Compound & Symmetry & System & Method & Remark & Result \\
\hline
BiY2FeO6 & #146 & - & r2SCANh & not the ground state & magnetization M 0.5 μB per atom \\
Sc2W & I4/mmm & - & DFT-HSE06 & - & E_f 0.4 eV atom⁻¹ \\
C8H12O4 & #2 & - & PET-OMat-S+D3(BJ) (machine-learned potential) & without LO-TO splitting & maximum zone-center phonon frequency (no LO-TO splitting) 3512 cm-1 \\
CaBiPO6 & P312 & - & LMBJ & - & conduction-band effective mass 0.79 mₑ \\
ordered Zn0.75Hg0.25Se & #42 & Amm2 configuration & PBE0 & doubtful: it includes the strain energy of another functional's geometry & total-energy difference E − E(ordered Pmm2) -2.988 meV per atom \\
Sc3Sb2Te & #164 & - & DFT-PBEsol & - & average volume per atom 24 Å³ per atom \\
YCuCoGe2 & #119 & - & DFT-PBEsol & - & average volume per atom 16 Å³ per atom \\
TaPd12 & #204 & - & DFT-r2SCAN & - & average volume per atom 16 Å³ per atom \\
MnCu5Sb & #123 & - & DFT-PBEsol & - & N(E) within ~0.2 eV of E_F 0.466 states/eV per atom; spin polarization near E_F -23.07 %; maximum local spin moment 3.540 Bohr magnetons; K_u 0.142 MJ/m³; orbital magnetic moment of the most magnetic element 0.006 Bohr magnetons \\
Zn4InPbSi2As8 & #38 & -1% [010] uniaxial strain & DFT (LDA) & - & calculated electronic band gap 0.0 eV \\
TiNbMoCu & Pmmm & +1.5% biaxial strain in the (001) plane & vdW-DF2 & - & average volume per atom 17 Å³ per atom \\
Y2AuPd3 & P4mm & +1.5% uniaxial strain along [100] & r2SCAN+SOC & - & calculated electronic band gap 0.0 eV \\
C2H12Tl2N2 & #14 & - & r2SCAN+D3(BJ) & - & mass density 4.024 g/cm^3; mean nearest-neighbor separation 1.287 Å; unit-cell parameter a 5.105 Å; b-axis length 7.328 Å; average of the 2 shortest interatomic distances from the Tl site 1.766 Å \\
V2Nb2C3 & #12 & - & GAM & - & calculated electronic band gap 0.0 eV \\
CrAs2 & #36 & - & DFT-r2SCAN & - & E_f 0.0 eV atom⁻¹ \\
PbTiAs2O8 & #12 & - & vdW-DF2 & - & calculated electronic band gap 2.4 eV \\
AgAlO2 & P63/mmc & - & DFT (LDA) & - & strong-absorption edge at α = 10 × 10⁴ cm⁻¹ 2.756 eV; 589 nm reflectivity 21.69 %; n at 589 nm 2.744; 589 nm extinction coefficient 0.000; n at 193 nm 0.886; 193 nm extinction coefficient 0.923 \\
Cu5Zn4In & #123 & +1.6% [110] uniaxial strain & DFT-r2SCAN & - & average volume per atom 13 Å³ per atom \\
C7H5N & #7 & - & B1WC & - & calculated electronic band gap 4.7 eV \\
ordered Ga0.25In0.75N & #44 & - & DFT-HSE06 & - & average volume per atom 14 Å³ per atom \\
BaNa4Y4 & #139 & - & MS1 & - & N(E) within ~0.2 eV of E_F 1.241 states/eV per atom \\
CoPd4In & #65 & - & DFT-r2SCAN & - & bulk elastic modulus 161 GPa \\
Ba3In2O5Se & P4/mmm & - & EV93 & - & hole effective mass (harmonic mean over directions) 0.952 mₑ \\
NbSeBr2 & #5 & - & MACE-MPA-0+D3(BJ) (machine-learned potential) & doubtful: it relaxed to a cell whose proportions differ from the given one's by over 8%; without LO-TO splitting & maximum zone-center phonon frequency (no LO-TO splitting) 249 cm-1 \\